First-principles data

Calculations on Sr2PdSi in Amm2 with DFT (r2SCAN) yield an imaginary part of the interband dielectric function at 3 eV of 8.6 and an imaginary part of the interband dielectric function at 5 eV of 4.9.
With r²SCAN+rVV10, we obtain for Sr2Au4SnSb3 in P-4m2 an imaginary part of the interband dielectric function at 3 eV of 14 and an imaginary part of the interband dielectric function at 5 eV of 6.1.
Calculations on Ba2Pd5Zn12 in R-3m with DFT (r2SCAN) yield an imaginary part of the interband dielectric function at 0.5 eV of 92, an imaginary part of the interband dielectric function at 0.75 eV of 66, an imaginary part of the interband dielectric function at 1 eV of 48, an imaginary part of the interband dielectric function at 1.25 eV of 35, an imaginary part of the interband dielectric function at 1.5 eV of 27 and an imaginary part of the interband dielectric function at 2 eV of 14.
With DFT (r2SCAN), we obtain for Y4PtSe3 in I4/mmm an imaginary part of the interband dielectric function at 0.5 eV of 45, an imaginary part of the interband dielectric function at 0.75 eV of 16, an imaginary part of the interband dielectric function at 1 eV of 11, an imaginary part of the interband dielectric function at 1.25 eV of 7.6, an imaginary part of the interband dielectric function at 1.5 eV of 7.3 and an imaginary part of the interband dielectric function at 2 eV of 7.0.
Calculations on YMn3B2 in P6/mmm with DFT (r2SCAN) yield an imaginary part of the interband dielectric function at 0.5 eV of 48, an imaginary part of the interband dielectric function at 0.75 eV of 33, an imaginary part of the interband dielectric function at 1 eV of 27, an imaginary part of the interband dielectric function at 1.25 eV of 18, an imaginary part of the interband dielectric function at 1.5 eV of 18 and an imaginary part of the interband dielectric function at 2 eV of 18.
Calculations on Nb3MoRu in Cmcm with DFT (r2SCAN) yield an imaginary part of the interband dielectric function at 0.5 eV of 63, an imaginary part of the interband dielectric function at 0.75 eV of 50, an imaginary part of the interband dielectric function at 1 eV of 39, an imaginary part of the interband dielectric function at 1.25 eV of 41, an imaginary part of the interband dielectric function at 1.5 eV of 48 and an imaginary part of the interband dielectric function at 2 eV of 40.
With DFT (r2SCAN), we obtain for La2Ir3ZnSn4 in P-4m2 an imaginary part of the interband dielectric function at 3 eV of 9.6 and an imaginary part of the interband dielectric function at 5 eV of 9.1.
With DFT (r2SCAN), we obtain for CaAg4ZnIn2 in R-3m an imaginary part of the interband dielectric function at 0.5 eV of 79, an imaginary part of the interband dielectric function at 0.75 eV of 42, an imaginary part of the interband dielectric function at 1 eV of 26, an imaginary part of the interband dielectric function at 1.25 eV of 18, an imaginary part of the interband dielectric function at 1.5 eV of 19 and an imaginary part of the interband dielectric function at 2 eV of 16.
Calculations on BaAg2In10 in Fmmm with DFT (r2SCAN) yield an imaginary part of the interband dielectric function at 0.5 eV of 137, an imaginary part of the interband dielectric function at 0.75 eV of 87, an imaginary part of the interband dielectric function at 1 eV of 74, an imaginary part of the interband dielectric function at 1.25 eV of 57, an imaginary part of the interband dielectric function at 1.5 eV of 44 and an imaginary part of the interband dielectric function at 2 eV of 25.
Calculations on LaCu2Ga2 in I4/mmm with DFT (r2SCAN) yield an imaginary part of the interband dielectric function at 3 eV of 9.6 and an imaginary part of the interband dielectric function at 5 eV of 8.6.
With DFT (r2SCAN), we obtain for La3IrIn5 in P-62m an imaginary part of the interband dielectric function at 0.5 eV of 35, an imaginary part of the interband dielectric function at 0.75 eV of 26, an imaginary part of the interband dielectric function at 1 eV of 27, an imaginary part of the interband dielectric function at 1.25 eV of 22, an imaginary part of the interband dielectric function at 1.5 eV of 31 and an imaginary part of the interband dielectric function at 2 eV of 24.
Calculations on La2MgRh4Ge3 in P-4m2 with DFT (r2SCAN) yield an imaginary part of the interband dielectric function at 0.5 eV of 50, an imaginary part of the interband dielectric function at 0.75 eV of 38, an imaginary part of the interband dielectric function at 1 eV of 35, an imaginary part of the interband dielectric function at 1.25 eV of 25, an imaginary part of the interband dielectric function at 1.5 eV of 17 and an imaginary part of the interband dielectric function at 2 eV of 17.